Calculated properties

formula; symmetry; case; method; result
GeTe₂ (germanium ditelluride); Pbcn, no. 60; -; r²SCAN; "a-axis length 6.076 Å; cell length b 7.728 Å; lattice parameter c 7.947 Å; ρ_calc 5.835 g/cm3; mean nearest-neighbour distance 2.848 Å; smallest first-neighbour distance of germanium 2.915 Å"
Mg₂SnPbS₂Se₂; Cm, no. 8; uniaxial strain ∥ [001]: -1%; r²SCAN; "a-axis length 13.94 Å; cell length b 3.970 Å; lattice parameter c 6.723 Å; ρ_calc 5.368 g/cm3; mean nearest-neighbour distance 2.670 Å; smallest first-neighbour distance of lead 2.925 Å"